| formula | functional | remark | log10 of the forward reaction rate per site in s⁻¹ at unit coverages and 200 °C | log10 of the forward reaction rate per site in s⁻¹ at unit coverages and 300 °C | log10 of the forward reaction rate per site in s⁻¹ at unit coverages and 400 °C | log10(k_rev/s⁻¹) at 300 °C, per site at unit coverages |
|---|---|---|---|---|---|---|
| conversion of adsorbed BH₃ and adsorbed chlorine into adsorbed BH₂ and adsorbed HCl on W(110) | harmonic transition-state theory on rev-vdW-DF2 | this method missed its lab check on barriers | -8.9 | -4.7 | -1.7 | 11.4 |